Calculated properties

| Compound | Symmetry | Functional | Result |
|---|---|---|---|
| Ag₂MgGeSe₄ | I4̄ | r²SCAN | lowest zone-center optical phonon frequency (negative if imaginary) 20.82 cm-1; average lattice thermal conductivity at room temperature 0.589 W/(m·K); κ_lat ⊥ c at room temperature 0.597 W/(m·K); lattice thermal conductivity parallel to c (300 K) 0.571 W/(m·K); lattice thermal conductivity (κ_xx + κ_yy + κ_zz)/3 at room temperature with one isotope per element 0.591 W/(m·K) |
| ZnSnS2 | C2/m | PET-OMat-S (machine-learned potential) | average volume per atom 21.1 Å³ per atom |